First-principles data

According to r2SCAN with a full core hole, an O atom (neighbours Zn at 1.88 Å (which has 3 O), Zn at 1.90 Å (4 O), Zn at 1.92 Å (4 O); 3.35 Å from the defect) at an O vacancy (charge 0; the missing O was bonded to 4 Zn; nearest metals Zn at 1.6 Å, Zn at 1.7 Å, Zn at 1.8 Å, Zn at 2.0 Å and Zn at 3.4 Å) in In-Zn-O in the amorphous phase (In:Zn at. ratio 1:5) (remark: such values missed their lab check; a learned potential made the glass) has a shift in the O K-edge absorption threshold with respect to the same atom without the defect of -0.49 eV and an E_centroid(with defect) − E_centroid(without defect) for the same atom's O K-edge absorption of -0.17 eV.
At the r2SCAN ΔSCF on r2SCAN+rVV10 geometries level, a C atom (bonded to O and 2 C) of intact adsorbed hexafluoroacetylacetone (enol) on pristine GaN (101̄0) facet (coverage 1.01 per nm²) (remark: not checked against measurements; at best metastable, as a reacted form is lower) shows an initial-state part of the C 1s shift (relative to C bonded to O and 2 C in gaseous Hhfac, 1.31, 1.36 and 1.52 Å from its heavy neighbours) of -0.21 eV.
According to RPBE, O diffusion along the Σ13 (320)[001] symmetric tilt grain boundary in fcc Cu (remark: the same calculation in r2SCAN missed its lab check) has an activation energy for diffusion along [001] (including any defect formation energy) of 0.41 eV, an activation energy for diffusion along [23̄0] (including any defect formation energy) of 1.21 eV, an activation energy difference relative to bulk diffusion, along the easiest direction of -0.06 eV and an E_a,gb(min) − E_a,bulk + ΔE_seg of -1.01 eV.
At the harmonic transition-state theory on r2SCAN+rVV10//rev-vdW-DF2 level, the cleavage of H₂O* into OH* and H* on the (0001) face of ruthenium predosed with 1.9 chd per square nanometre (1.59 nm² cell, chd: 1,3-cyclohexadiene) (remark: the same calculation in rev-vdW-DF2 missed its lab check on clean surfaces' barriers; any barrier to entering the layer is left out) shows a base-10 logarithm of the reaction probability per incident gas molecule at 300 °C, if not blocked by the layer of -1.4.
According to PW6B95-D3(BJ)//ωB97X-D3(BJ), In(CH₃)₃ + HBr → In(CH₃)₂Br + CH₄ (gas-phase protonolysis) (remark: the same calculation in ωB97M-V missed its lab check on activation energies) has an activation enthalpy at 298 K relative to the separated reactants on the singlet surface of 2.6 kJ/mol.
At the rev-vdW-DF2 on r2SCAN+rVV10 geometries level, the reaction P=O + H2 → P(H)-OH of one molecule with one P=O bond in Si₃₂P₄O₇₄ model of phosphosilicate glass with one phosphorus atom per eight silicon atoms (at one 1.45 Å bond picked as typical, with the attacked P bonded to O at 1.45, O at 1.55, O at 1.58 and O at 1.58 Å, and the double bond's O to 1 P) (remark: the same calculation in r2SCAN+rVV10 missed its lab check on reaction energies; the glass is a bond-switching model) shows a Δ_rE relative to the infinitely separated molecule and glass, negative if exoergic of 0.65 eV.
According to harmonic transition-state theory on optB88-vdW//rev-vdW-DF2, the reaction Al(C2H5)2* + NiCl2* → Al(C2H5)2Cl* + NiCl* on Al-terminated Ni2Al3(10-11) (remark: the same calculation in rev-vdW-DF2 missed its lab check on barriers; the saddle is only one stage's, and another may be higher; DFT didn't follow the whole path) has a log10 of the forward rate coefficient in s⁻¹ per surface site at 200 °C, for unit coverages of the reactants of 8.3, a log10 of the forward rate coefficient in s⁻¹ per surface site at 300 °C, for unit coverages of the reactants of 9.2, a log10 of the forward rate coefficient in s⁻¹ per surface site at 400 °C, for unit coverages of the reactants of 9.8 and a log10(k_rev/s⁻¹) at 300 °C, per site at unit coverages of 7.1.
At the r²SCAN level, cleavage fracture on (011̄2) planes in Sb (#166) (A7 structure, cut between atomic planes 2.92 Å apart) shows a normal traction T_n at rigid opening δ = 0.15 Å of 4.41 GPa, a normal traction T_n at rigid opening δ = 0.3 Å of 6.40 GPa, a normal traction T_n at rigid opening δ = 0.45 Å of 7.05 GPa, a normal traction T_n at rigid opening δ = 0.49 Å of 7.06 GPa, a normal traction T_n at rigid opening δ = 0.6 Å of 6.94 GPa and a normal traction T_n at rigid opening δ = 0.8 Å of 6.19 GPa.
According to PBEsol on HSE06 geometries, a titanium substitutional on boron in c-BN (charge 0, spin 1/2, about D2d symmetry, nucleus: B with 4 N at 1.56 to 1.57 Å, 3.61 Å from the atom with the most spin, mean of 4 alike) has an a_iso(¹¹B) of 0.24 MHz, a ¹¹B anisotropic hyperfine constant b (A∥ = a + 2b) of 0.58 MHz, a C_Q(¹¹B) of -0.05 MHz and an atomic spin population (Voronoi partitioning) of 0.000 electrons.
At the r2SCAN on HSE06 geometries level, interstitial silver in m-HfO₂ (charge 0, spin 1/2, about C1 symmetry, nucleus: Hf with 7 O at 2.06 to 2.27 Å and 1 Ag at 2.75 Å, 2.75 Å from the atom with the most spin) (remark: this charge is never the stable one) shows an atomic spin population (Voronoi partitioning) of 0.124 electrons.
According to HSE06-D3(BJ)//r2SCAN+rVV10, the reaction YCl3(en)* + 3 H* (on O) → Y vacancy holding 3 H + YCl3(en)(g) (en = ethylenediamine) at a top Y atom (originally bonded to 5 O) on bare bixbyite Y2O3(111) (1.94 nm² cell) (remark: not checked against measurements; a state may be metastable) has an energy to desorb the etch product of 6.35 eV.
According to r²SCAN, an In atom (bonded to 5 O; 2.48 Å from the defect) at interstitial H (charge -1; as a hydroxyl; nearest metals In at 2.4 Å, In at 2.5 Å, Zn at 2.6 Å, Zn at 2.8 Å and In at 3.0 Å) in amorphous In-Zn oxide (In:Zn = 1:3) (remark: not checked against measurements; a learned potential made the glass; it may ionize in a larger cell; metals trap two of the electrons, and in HSE06 such forms are almost never as stable as charge +1; without the cell's charged background, about 0.2 eV higher per unit of positive charge; with the core hole its sign may differ) has an In 1s XPS binding energy shift (initial-state approximation) referenced to the mean of all In sites in the defect-free film of 0.31 eV and an initial-state contribution to the In 1s binding energy shift, referenced to the same atom with no defect present of -0.10 eV.